Computed values

crystal & symmetry & system & functional & calculated bandgap [eV] \\
\hline
TiV2CN2 & P-3m1 & - & r2SCAN+SOC & 0.00 \\
Pd2Ba2SiGe5 & Amm2 & +2.4% shear strain between [010] and [100] & hybrid DFT (HSE06) & 0.00 \\
CdLi2SiSe3Te & Cm & - & DD-r2SCANH & 2.85 \\
Ti6Zn4AlCd & C2/m & - & DFT (LDA) & 0.00 \\
Pd8Te & I4/mmm & - & hybrid DFT (HSE06) & 0.00 \\
Ga2ScLa & Fm-3m & - & PBEsol+SOC & 0.00 \\
PbAg2SrCl6 & R-3 & - & evGW0@r2SCAN & 5.44 \\
HgLiKSe2 & I-4m2 & - & evGW0@r2SCAN & 1.72 \\
GaAl2BN4 & I-4 & - & hybrid DFT (HSE06) & 4.36 \\
Hf2CN4 & P-3m1 & +1% uniaxial strain along [0001] & DFT-PBEsol & 2.51 \\
TiIr5P & P4/mmm & on the lattice of TiPt5P & vdW-DF-C09 & 0.00 \\
CdInGaSe2Te2 & C2 & - & hybrid DFT (HSE06) & 1.77 \\
AuCl & I41/amd & +1.5% biaxial strain in the (001) plane & optB88-vdW & 1.80 \\
Hg2Cd4Se2TeS3 & C2 & - & DFT (r2SCAN) & 0.60 \\
TiHfSe4 & C2/c & - & HISS & 0.86 \\
Cr4Ru & I4/m & +2% biaxial strain in the (001) plane, other dimensions held & DFT-PBEsol & 0.00 \\